Computed values

| Compound | Space group | System | Functional | Wavenumber of the lowest-lying optical phonon at the Brillouin zone centre (negative if imaginary) [cm⁻¹] |
|---|---|---|---|---|
| FePtNi10 | C2/m | -2.4% uniaxial strain along [010], other dimensions held | SevenNet-0 (machine-learned potential) | 90.97 |